A sheet of BrCl5Cr2 was studied in DFT (PBEsol) (remark: doubtful: the cell and its end members may not have kept one structure), where its E_mix (reference: CrBr3 and CrCl3 sheets of the same type) equals 1.792 meV per atom.